Computed values

CaO (P6_3/mmc, #194); r2SCAN meta-GGA; shear modulus of elasticity 71.9 GPa; E-modulus 179 GPa; vs measured: CaO (Fm-3m): Young's modulus 181 GPa (polycrystal, 273 K); CaO (rock salt, Fm-3m): shear modulus 81.4 GPa (298 K, Hill average of single-crystal constants, ultrasonic pulse)
CdIn2Te4 (I-42m); r2SCAN+rVV10; shear modulus of elasticity 15 GPa; E-modulus 38 GPa
Y3BiO6 (Ia-3, #206); DFT (PBEsol); shear modulus of elasticity 56 GPa; E-modulus 150 GPa
LiOH·H2O (Pm); r2SCAN+D4; shear modulus of elasticity 17 GPa; E-modulus 46 GPa